Simulation summary

Ba4AlFeNb2O12 (Amm2) (uniaxial ε_[010] = +4.5%, ε⊥ = 0) was studied in CHGNet 0.3.0 (machine-learned potential), where its energy relative to the unstrained cell equals 17.20 meV/atom and its uniaxial stress, positive in tension equals 8.581 GPa.

InAl5P6 (Cm) (-1% uniaxial strain along [010]) was studied in GFN1-xTB (tight binding), where its energy relative to the unstrained cell equals 0.653 meV/atom and its uniaxial stress, positive in tension equals -0.947 GPa.

β-TiBr3 was studied in PBE+D3(BJ), where its net moment equals 0.07 μB/atom.

Within DFT (LDA), Cu2ClF (P4/mmm) is found to have a density of states within about 0.2 eV of the Fermi level of 0.189 states/eV per atom and a mean Fermi velocity of 1.905 10⁵ m/s.

Pb2HfTiO6 (I4/m) ((001)-plane biaxial strain: -0.8%) was studied in PET-MAD-S 1.6+D3(BJ) (machine-learned potential), where its energy relative to the unstrained cell equals 1.526 meV/atom and its mean in-plane stress, positive in tension equals -2.395 GPa.

WPI (P-6m2) was studied in MACE-MPA-0 (machine-learned potential) (remark: doubtful: it includes the strain energy of another functional's geometry), where its energy of formation equals 0.29 eV/atom.

LiAlO2 (P3m1) was studied in HSE06@PBE, where its calculated band gap equals 3.71 eV.

ZnCdIn4O8 (F-43m) was studied in DFT-PBE, where its lattice constant a equals 9.174 Å, its density equals 6.581 g/cm³ and its mean distance to the nearest neighbour equals 2.152 Å.

Within DFT-PBE, Fe2GaAs (P21) ((001)-plane biaxial strain: +2%) is found to have a density of states within about 0.2 eV of the Fermi level of 1.045 states/eV per atom.

Cr6PGe5 (R32) was studied in SevenNet-l3i5 (machine-learned potential) (remark: doubtful: it relaxed to a cell whose proportions differ from the given one's by over 8%), where its shear modulus (Hill average) equals 51.91 GPa, its Young's modulus (Hill average) equals 125.5 GPa, its elastic constant C11 equals 105.2 GPa, its elastic constant C12 equals 33.07 GPa, its elastic constant C13 equals 56.83 GPa and its elastic constant C33 equals 177.8 GPa.

Experiment gives CoO (Fm-3m) an ordered moment of 3.8 μB (NaCl type, for Co, extrapolated to 0 K). rocksalt CoO (Fm-3m) was studied in LAK (remark: not the ground state), where its density of states within about 0.2 eV of the Fermi level equals 1.899 states/eV per atom, its mean Fermi velocity equals 0.849 10⁵ m/s, its spin polarisation near the Fermi level equals -100 % and its largest spin moment on one atom equals 2.710 μB.

HfN (P63/mmc) ((0001)-plane biaxial strain: -0.5%) was studied in DFT-PBE, where its density of states at the Fermi level equals 0.288 states/eV per atom, its energy relative to the unstrained cell equals 1.269 meV/atom and its mean in-plane stress, positive in tension equals -3.136 GPa.

Within PET-OMat-S (machine-learned potential), Cs2InBiBrCl5 (I4mm) (-1.5% strain applied along the [001] axis) is found to have a volume of 38.9 Å³/atom.

Within PBE+U, Hg3NiO4 (P63mc) is found to have an energy of formation of -0.56 eV/atom.

Within PET-MAD-S 1.6 (machine-learned potential), Au2CdSiSe4 (I-4) is found to have a volume of 25.1 Å³/atom.

ordered Ba0.75Sr0.25Si2 (R32) (+1.6% biaxial (11-20) strain at constant perpendicular cell length) was studied in DFT-PBEsol, where its energy relative to the unstrained cell equals 5.269 meV/atom and its mean in-plane stress, positive in tension equals 2.156 GPa.

TiSiC2 (P63mc) was studied in GLLB-SC, where its mean electron mass equals 0.47 m_e.

A sheet of TiSnSe2S2 was studied in DFT-PBE, where its density of states within about 0.2 eV of the Fermi level equals 0.218 states/eV per atom.

Ta2NbVO10 (Pm) ((001)-plane biaxial strain: -0.8%) was studied in DFT-PBE, where its volume equals 13.6 Å³/atom.

ordered Cd0.5Zn0.5O (P3m1) ((0001)-plane biaxial strain: -1.5%) was studied in DFT-HSE06, where its calculated band gap equals 0.84 eV.

Within DFT (LDA), Mg3Zn3SSe5 (Cm) ((001)-plane biaxial strain: +2.25%) is found to have a calculated smallest direct gap of 1.477 eV.

Experimentally, Co3S4 (Fd-3m) has a = 9.401 Å (linnaeite, spinel type, 298 K, X-ray diffraction) and a density of 4.8772 g/cm³ (linnaeite, spinel type, 298 K, X-ray diffraction). Within DFT-PBE, thiospinel Co3S4 is found to have a lattice constant a of 9.289 Å, a density of 5.055 g/cm³ and a mean distance to the nearest neighbour of 2.165 Å.

SrFe2As2 (I4/mmm) was studied in SevenNet-0 (machine-learned potential), where its energy of formation equals -0.59 eV/atom.

Within DFT-r2SCAN, ordered W0.5Mo0.5N (Pmm2) ((010)-plane biaxial strain: +3%) (remark: doubtful: it includes the strain energy of another functional's geometry) is found to have an energy relative to the unstrained cell of 47.91 meV/atom.